| Formula | Symmetry | Method | Result |
|---|---|---|---|
| YNiAsH | P3m1 | r²SCAN | volume 13.9 Å³ per atom |
| SrHgO2 | P6_3/mmc | HSE | magnetic moment 0.00 μB per atom |
| GaTeCl | P1 | an independent-particle absorption spectrum (r2SCAN+D4, shifted to HSE06's gap) | electronic permittivity by independent particles 5.57; spread of the onset of absorption between polarisations 0.11 eV; theoretical height of the onset of absorption above the band gap 0.22 eV |
| BiO(IO3) | Pca21 | r2SCAN+rVV10 | static dielectric constant 28.4 |
| Ca2ScVO6 | R3 | r²SCAN | largest coupling of a longitudinal thickness vibration 25.5 %; largest longitudinal piezoelectric strain coefficient 33.6 pC/N; largest longitudinal piezoelectric stress coefficient 4.76 C/m²; largest transverse coefficient e31,f of a clamped film 3.53 C/m²; largest longitudinal piezoelectric voltage coefficient 63.4 mV m/N; largest harvesting figure e31,f²/ε 25.3 GPa |
| Li2BeSiS4 | I-4 | HSE | formation energy -1.19 eV per atom |
| Rb2ZnTiO4 | P21 | crystal optics for second-harmonic generation (r2SCAN's bands, shifted to HSE06's gap) | birefringence at 1064 nm 0.003 |
| Mg3GeSe4 | R3m | r2SCAN+rVV10 | theoretical band gap 0.18 eV |